{"formula": "Nb5AlSn2", "sg": "I4/mcm", "case": "(111) surface", "xc": "r²SCAN", "surface energy [J/m²]": 2.0}
{"formula": "Al2SiTe", "sg": "Pna2_1", "case": "(110) slab", "xc": "r²SCAN", "surface energy [J/m²]": 0.6}
{"formula": "TiSnTe4", "sg": "Cmc21", "case": "(021) surface", "xc": "r2SCAN+rVV10", "surface energy [J/m²]": 0.3}
{"formula": "chalcopyrite AgGaSe2", "sg": "I-42d", "case": "(211) surface", "xc": "r²SCAN", "surface energy [J/m²]": 0.5}
{"formula": "CaLaZn10", "sg": "P6/mmm", "case": "(20-23) slab", "xc": "r²SCAN", "surface energy [J/m²]": 1.1}
{"formula": "Y4NiS3", "sg": "R-3m", "case": "(01-15) slab, nonmagnetic calculation", "xc": "LDA", "surface energy [J/m²]": 1.1}
{"formula": "BaGa(BO3)F2", "sg": "P6_3/m", "case": "(11-24) slab", "xc": "r²SCAN", "surface energy [J/m²]": 0.9}
{"formula": "NaInSi2O6 clinopyroxene", "case": "(110) slab", "xc": "r2SCAN+rVV10", "surface energy [J/m²]": 1.2}
{"formula": "As2Se2S", "sg": "C2/m", "case": "(001) slab", "xc": "r2SCAN+rVV10", "surface energy [J/m²]": 0.3}
{"formula": "Co3GaGe2", "sg": "P6/mmm", "case": "(30-31) surface", "xc": "r²SCAN", "surface energy [J/m²]": 1.7}
{"formula": "MgMnTiS4", "sg": "Imma", "case": "(121) slab", "xc": "r²SCAN", "surface energy [J/m²]": 0.5}
{"formula": "cubic double perovskite Sr2AlNbO6", "case": "(210) slab", "xc": "r2SCAN+rVV10", "surface energy [J/m²]": 1.7}
{"formula": "RbY(TeO3)2", "sg": "Pnma", "case": "(001) slab", "xc": "r²SCAN", "surface energy [J/m²]": 0.4}
{"formula": "YIr2Ga2", "sg": "P4/nmm", "case": "(001) slab", "xc": "r²SCAN", "surface energy [J/m²]": 1.7}
{"formula": "Th5CSb3", "sg": "P6_3/mcm", "case": "(10-10) slab", "xc": "r²SCAN", "surface energy [J/m²]": 1.0}
{"formula": "HfW", "sg": "Pm-3m", "case": "(110) slab", "xc": "r²SCAN", "surface energy [J/m²]": 2.3}
{"formula": "Li2SnSe3", "sg": "Cc", "case": "(001) surface", "xc": "r²SCAN", "surface energy [J/m²]": 0.5}
{"formula": "Ni3InGe2", "sg": "P6/mmm", "case": "(30-31) slab, nonmagnetic calculation", "xc": "r²SCAN", "surface energy [J/m²]": 1.4}
{"formula": "Rb2In2As2O", "sg": "C2/m", "case": "(001) surface", "xc": "r2SCAN+rVV10", "surface energy [J/m²]": 0.3}
{"formula": "HfMoN2", "sg": "Pnma", "case": "(111) slab", "xc": "r²SCAN", "surface energy [J/m²]": 2.1}
{"formula": "MgIn2Bi", "sg": "P4/mmm", "case": "(111) slab", "xc": "r2SCAN+rVV10", "surface energy [J/m²]": 0.5}
{"formula": "MgSnAsP", "sg": "I212121", "case": "(211) surface", "xc": "r²SCAN", "surface energy [J/m²]": 0.8}
{"formula": "wurtzite MgTe", "sg": "P63mc", "case": "(11-20) surface", "xc": "r²SCAN", "surface energy [J/m²]": 0.3}
{"formula": "D022 NbNi3", "case": "(111) slab, nonmagnetic calculation", "xc": "r²SCAN", "surface energy [J/m²]": 2.7}
{"formula": "orthorhombic LaTiO3", "sg": "Pnma", "case": "(100) surface", "xc": "r²SCAN", "surface energy [J/m²]": 1.2}
{"formula": "LaPd2Sb2", "sg": "P4/nmm", "case": "(102) surface", "xc": "r²SCAN", "surface energy [J/m²]": 0.9}
{"formula": "GaAlO3", "sg": "R32", "case": "(10-14) slab", "xc": "r²SCAN", "surface energy [J/m²]": 1.7}
{"formula": "ZnIrF6", "sg": "R-3", "case": "(01-12) slab", "xc": "r²SCAN", "surface energy [J/m²]": 0.3}
{"formula": "Ag2ZnGeS4", "sg": "I-42m", "case": "(112) slab", "xc": "r2SCAN+rVV10", "surface energy [J/m²]": 0.6}
{"formula": "MgMn2Sb2", "sg": "P-3m1", "case": "(10-10) surface", "xc": "r²SCAN", "remark": "may be polar", "surface energy [J/m²]": 0.7}
{"formula": "NdRhCu", "sg": "Imma", "case": "(101) slab", "xc": "r²SCAN", "surface energy [J/m²]": 1.4}
{"formula": "Ta5W3", "sg": "P4/mmm", "case": "(104) surface", "xc": "r2SCAN+rVV10", "surface energy [J/m²]": 3.3}